DFT results

1. W2S3Te in C2/m, sheet, 1 layer: GW (G0W0 from r2SCAN) theoretical band gap 2.52 eV
2. Al3Ga2InAs6 in No. 146, P substitutional on As (P_As) (site 2 of 4), 1 out of 24: r2SCAN meta-GGA lattice constant a 7.005 Å, lattice constant c 19.96 Å, mean distance from the doped site to its 4 nearest neighbours 2.430 Å, change in volume per atom -0.441 %
3. Si8C7Ge in No. 25, B substitutional on C (B_C) (site 2 of 5), 1 out of 14: GGA-PBEsol substitution energy 0.34 eV
4. Co3Fe2, (0001) film, ~10 Å thick ({111} of the parent cubic lattice), outermost Fe replaced by Ni: PBEsol+SOC density of states within about 0.2 eV of the Fermi level 1.187 states/eV per atom, largest spin moment on one atom 1.701 μB, largest orbital moment on one atom, in size 0.074 μB
5. RbBeCl3 in C2/m, Ba substituting for Rb, 1 in 6: DFT-LDA (remark: doubtful: it includes the strain energy of another functional's geometry) substitution energy 1.12 eV
6. LaPd8In2 in P-1, (010) surface, 18.5 Å film: GGA-PBEsol work function 4.64 eV
7. Bi2PtSe in No. 166, neutral Bi vacancy (V_Bi), vs. pure elements, 28 atoms/cell: r2SCAN+SOC (remark: doubtful: it includes the strain energy of another functional's geometry) defect formation energy 1.78 eV
8. Sn4La4Zn3Mg in No. 12: GGA-PBEsol (remark: doubtful: it relaxed to a cell whose proportions differ from the given one's by over 8%) longitudinal speed of sound in a polycrystal 3.956 km/s, transverse speed of sound in a polycrystal 2.248 km/s, elastic Debye temperature 251.3 K
9. Al7GaAs4Sb4 in No. 146, neutral Al self-interstitial (Al_i), vs. pure elements, 32 atoms/cell: WC (remark: doubtful: it includes the strain energy of another functional's geometry) defect formation energy 1.76 eV
10. paratellurite (tellurium dioxide), (100) facet, d_slab = 7.3 Å: r2SCAN meta-GGA electron affinity 2.59 eV
11. In5AgSe8 in No. 111: GGA-PBEsol energy of formation -0.46 eV/atom
12. Bi5Au3Sb(10-10) slab in No. 157, d_slab = 17.6 Å: optPBE-vdW work function 4.26 eV